First-principles data

## PdMgCa (P-62m)
r²SCAN results
absorption of a small sphere in water (400 to 700 nm): 35 μm²/μm³
absorption of a small sphere in water (700 to 1350 nm): 3.5 μm²/μm³